Q: What does r2SCAN+rVV10 give for C2/m Sr2Ru3O10(10-1) on P63/mmc NiAs(10-11)?
A: The W_sep is 1.67 J/m2, the shortest interfacial contact distance is 1.77 Å and the work function difference (film minus the substrate) is 0.423 eV.

Task: estimate the r2SCAN+rVV10 with HSE06 band edges result for P63/mmc MoS2(0001) on P63/mmc MoTe2(0001), fit 2.
Answer: VBM of the film relative to the substrate -0.399 eV and CBM of the film relative to the substrate -0.162 eV
Experimentally, the interface of MoTe2 with MoS2 has a valence band offset of 0.9 eV (in size, atomically thin van der Waals heterostructure, XPS and UV-Vis absorption) and a conduction band offset of 0.46 eV (in size, atomically thin van der Waals heterostructure, XPS and UV-Vis absorption).

Q: What does r2SCAN+rVV10, for its lowest face give for Ge₃AsP₂ in C2/m, monoclinic?
A: The E_surf is 0.16 J/m2 and the ionisation energy (IE) for this crystal face is 5.34 eV.

Task: estimate the r2SCAN+rVV10 result for the WSe₂ (0001) (P6₃/mmc)/Ge (100) (Fd-3m) interface.
Answer: shortest interfacial contact distance 2.91 Å and interfacial dipole energy -0.200 eV

Task: estimate the r2SCAN meta-GGA result for the (01-15) surface of Ti3N2 in R-3c.
Answer: surface energy σ 2.60 J/m2

Task: estimate the r2SCAN+rVV10 with HSE06 band edges result for a La₂O₃ (0001) (P-3m1)/SrWO₄ (112) (I4₁/a) heterostructure.
Answer: VBM of the film relative to the substrate 1.38 eV and CBM of the film relative to the substrate 0.708 eV

Q: What does r2SCAN+rVV10 give for the Ir (100) (Fm-3m)/CdS (110) (F-43m) interface, coincidence cell 4?
A: The shortest interfacial contact distance is 2.31 Å and the interfacial dipole energy is 0.720 eV.

Task: estimate the r2SCAN meta-GGA result for the (010) face of FeSbTe in P2₁/c, monoclinic.
Answer: work function 4.61 eV

Q: What does r2SCAN+rVV10 with HSE06 band edges give for F-43m AlAs(110) on Pnma SrHfO3(001)?
A: The VBM of the film relative to the substrate is 3.42 eV and the CBM of the film relative to the substrate is -0.341 eV.

Task: estimate the r2SCAN+rVV10 result for the Sr₂GeSe₄ (100) (Ama2)/Si (110) (Fd-3m) interface.
Answer: W_sep 0.839 J/m2, shortest interfacial contact distance 2.34 Å and interfacial dipole energy -1.83 eV

Task: estimate the r2SCAN+rVV10 result for P63/mmc Nb2AlC(10-10) on F-43m YNiBi(110).
Answer: shortest interfacial contact distance 2.55 Å and interfacial dipole energy 0.472 eV

Task: estimate the r2SCAN+rVV10 with HSE06 band edges result for P63/mmc Re(10-11) on Pnma Sr2Sn(100) (remark: this method failed a lab check: a barrier's change between two metals on one substrate).
Answer: ΦBn -0.132 eV and ΦBp 0.659 eV